Computed values

## gaseous HfF4(PMe3)⁺, doublet, cation of: tetrafluoro(trimethylphosphine)hafnium
ωB97X-D3(BJ) results
∠(F–Hf–P)_max: 180 °

## amorphous indium gallium zinc oxide with an atomic ratio of In:Ga:Zn = 1:1:4, hydroxyl's O at an O vacancy holding two H (charge +2)
LAK ΔSCF on r2SCAN geometries results
remark: a learned potential made the glass; without the cell's charged background, about 0.2 eV higher per unit of positive charge
avg. ΔBE(O 1s) (4 sites, vs. mean O BE of the defect-free film): 1.57 eV
O 1s BE shift vs. the defect-free film's O mean (lowest of 4 sites): 0.99 eV
O 1s binding energy minus its mean over O atoms in the defect-free film, highest of 4 sites: 1.88 eV

## interstitial C at the asymmetric 70° grain boundary (10 -6 -4 1)/(8 -6 -2 -9) in hcp Ru, site ranked 2 of 94 from the most stable by a learned potential, 0.99 solute atoms per nm²
LAK + Landauer transport results
remark: the same calculation in r2SCAN missed its lab check on pure metals' clean boundaries
excess specific resistance relative to the clean boundary: -0.037 fΩ m²
area-normalized resistance: 0.728 fΩ m²
average reflection probability R for electrons incident from the (10 -6 -4 1) grain: 50.5 %
average reflection probability R for electrons incident from the (8 -6 -2 -9) grain: 56.5 %
areal Landauer conductance: 0.7346 ×10¹⁵ S/m²

## reaction of adsorbed Al(CH3CH(CH2)CH3)3 with adsorbed RhCl(CO)2 to give adsorbed Al(CH3CH(CH2)CH3)3Cl and Rh(CO)2 on the Al/Rh-terminated (110) surface of RhAl
harmonic transition-state theory on optB88-vdW//rev-vdW-DF2 results
remark: the same calculation in rev-vdW-DF2 missed its lab check on barriers; only an estimate, as no saddle converged
lg(kf/s⁻¹) at 200 °C, site-normalised, unit coverages: 0.4
lg(kf/s⁻¹) at 300 °C, site-normalised, unit coverages: 2.7
lg(kf/s⁻¹) at 400 °C, site-normalised, unit coverages: 4.2
base-10 logarithm of the per-site reverse rate constant in s⁻¹ at 300 °C and unit coverages: -1.8

## H2 on C-precovered Mo(321) (7.2 C/nm²), simulation cell of 1.11 nm² in the surface plane
rev-vdW-DF2 results
remark: the surface itself rearranges
minimum bond length from adsorbed-species hydrogen to surface molybdenum: 1.96 Å
internal H-H bond length of the adsorbate: 0.84 Å

## the gas-phase dissociative electron attachment e⁻ + SbH2(OMe) → SbH(OMe)⁻ + H
ωB97M-V//ωB97X-D3(BJ) results
remark: not checked against measurements
minimum energy thermochemically required for the reaction at 0 K: 1.49 eV

## GaN(10-10), with one OH on each top Ga and one H on each top N, etch step *Ga + *OH + HF(g) + HF(g) → *Ga-F + HF(g) + H2O(g) (HF turning OH into H2O, with a second HF as the proton's relay), 0.99 nm² cell
r2SCAN+rVV10 results
remark: the saddle covers only a later part of the step
zero-point correction to the activation barrier (from the start of the path): 0.01 eV
ZPE(TS) − ZPE(separated reactants): 0.15 eV

## AlN (P63mc), ordered alloy with P on 1 of 8 N sites, wurtzite structure, neutral Al8N7P cell of symmetry P3m1, in shear on (10-10) along [-12-10], other stresses relaxed
GGA-PBEsol results
remark: not checked against measurements; earlier instabilities weren't tested
ideal shear strength τ_max (first peak of true stress vs. strain): 11.5 GPa
critical engineering shear strain at the stress peak: 17.5 %
solute-induced relative change in the ideal shear strength (ISS) of the host: -31.5 %

## gaseous NH2Cl⁻, doublet, in loosely held pieces, anion of: chloroamine
ωB97X-D3(BJ) results
shortest N–H distance: 1.028 Å
d(N–Cl): 3.333 Å

## H atom transfer from adsorbed CHNH to the Si-terminated (112) surface of tetragonal MoSi2, leaving HCN*
optB88-vdW//rev-vdW-DF2 results
remark: not checked against measurements; the surface itself rearranges
reaction energy for separately adsorbed reactants and products: -0.49 eV

## monoclinic NbRh (P2/m)
LAK results
remark: not checked against measurements; the lattice has imaginary phonons at 295 K in one or more functionals
ρλ product (constant mean free path), xx, along a: 6.84 ×10⁻¹⁶ Ω m²
ρyy λ along b in the constant-mean-free-path approximation: 6.54 ×10⁻¹⁶ Ω m²
zz component of the ρλ product, constant mean free path approximation: 12.0 ×10⁻¹⁶ Ω m²
resistivity–mean free path product ρλ, xz component, constant-λ approximation: -0.340 ×10⁻¹⁶ Ω m²
direction-averaged ρ₀λ product (constant mean free path approximation): 7.84 ×10⁻¹⁶ Ω m²

## amorphous ternary oxide containing indium and gallium in a mole ratio of 3 to 1, O atom (neighbours In at 2.12 Å (which has 5 O), In at 2.14 Å (5 O), In at 2.16 Å (6 O), In at 2.34 Å (7 O)), defect-free quenched configuration #1, spectral broadening 1 eV, measured ZnO peak used as the energy calibration standard
r2SCAN with half a core hole results
remark: not checked against measurements; a learned potential made the glass
O K-edge XANES peak height (absolute cross section, peak 1 of 2): 1.06 Mb
X-ray absorption cross-section σ at the 2nd of 2 O K-edge peaks: 0.99 Mb

## one K atom on free-standing graphene with a 21.8° tilt boundary of pentagons and heptagons
RPBE on r2SCAN+rVV10 geometries results
remark: not checked against measurements
cross-layer diffusion barrier starting at the landing site: 13.01 eV

## WOF4* + H* -> WOF3* + HF* on W (110)
rev-vdW-DF2 results
remark: this method missed its lab check; the saddle is only one stage's, and another may be higher; a lower path, on which other bonds change too, may exist; DFT didn't follow the whole path
activation barrier from reactants adsorbed at infinite separation: 2.05 eV

## zinc-blende GaAs, Zn_i defect, using elemental reference phases for the atomic chemical potentials
HSE06 results
remark: a lower state may be missing; not checked against measurements
E_form (EF at midgap): 2.23 eV
stable charge state q at midgap EF: 2 e
formation energy (charge +2, Fermi level at VBM): 0.87 eV
formation energy (charge +1, Fermi level at VBM): 1.84 eV
formation energy (charge 0, Fermi level at VBM): 3.08 eV

## freestanding (-111)-oriented monoclinic Hf0.5Zr0.5O2 (P21/c) thin film with a thickness of 5 cation layers, Hf and Zr ordered in alternating planes, 2 × (O → NH) per face per 44 Å² surface cell
r2SCAN+rVV10 results
remark: the same calculation in HSE06 missed its lab check; sensitive to the arrangement of H; the k-mesh can miss a band edge
ionisation potential from the bulk valence band maximum averaged over the two faces: 6.10 eV